## hexagonal Nb2V3Rh [#194], zirconium-for-niobium substitution (Zr_Nb), 1/12 substitution
r2SCAN+SOC results
density of electronic states g(E) within roughly 0.4 eV on either side of the Fermi level: 0.982 states/eV per atom

## Ag7Al [Fm-3m], Sn substituting for Al, 1 in 4
LDA results
density of electronic states g(E) within roughly 0.4 eV on either side of the Fermi level: 0.260 states/eV per atom

## tetragonal Zr4NiGe [#97]
HSE06 results
density of electronic states g(E) within roughly 0.4 eV on either side of the Fermi level: 0.824 states/eV per atom

## YFe4Sn6 [I-42m]
r²SCAN results
density of electronic states g(E) within roughly 0.4 eV on either side of the Fermi level: 0.509 states/eV per atom
spin polarization P close to the Fermi level: -14.20 %
largest local spin magnetic moment μ_spin: 2.566 Bohr magnetons

## tetragonal VRh2Ga [#123]
rev-vdW-DF2 results
density of electronic states g(E) within roughly 0.4 eV on either side of the Fermi level: 0.669 states/eV per atom

## tetragonal Sc3CoZn2 [#123], neutral scandium vacancy defect (VSc) (next to 4 Co, 6 Sc and 4 Zn), 24 atoms per supercell
PBEsol results
density of electronic states g(E) within roughly 0.4 eV on either side of the Fermi level: 0.850 states/eV per atom
largest local spin magnetic moment μ_spin: 0.000 Bohr magnetons

## tetragonal VNi2Zn [#123], neutral carbon interstitial (C_i), 32 atoms per supercell
HSE06 results
density of electronic states g(E) within roughly 0.4 eV on either side of the Fermi level: 0.441 states/eV per atom

## rhombohedral SrY2Al9 [#166], neutral interstitial yttrium (Y_i), 48 atoms per supercell
HSEsol results
density of electronic states g(E) within roughly 0.4 eV on either side of the Fermi level: 0.391 states/eV per atom

## cubic SrCdNi6O8 [#200]
PBEsol results
density of electronic states g(E) within roughly 0.4 eV on either side of the Fermi level: 0.458 states/eV per atom
ΔH_mix relative to CdNi3O4 (Pm-3n) and SrNi3O4 (Pm-3n): -7.926 meV/atom

## monoclinic Ti8Al3 [#12], zinc-for-aluminum substitution (ZnAl) (next to 12 Ti), 1/9 substitution
BEEF-vdW results
density of electronic states g(E) within roughly 0.4 eV on either side of the Fermi level: 1.103 states/eV per atom

## hexagonal Sc2As [#189], neutral arsenic vacancy defect (VAs) (site 1 of 2), 27 atoms per supercell
GAM results
density of electronic states g(E) within roughly 0.4 eV on either side of the Fermi level: 1.146 states/eV per atom

## hexagonal Si5C [#187]
GFN1-xTB (tight binding) results
density of electronic states g(E) within roughly 0.4 eV on either side of the Fermi level: 0.139 states/eV per atom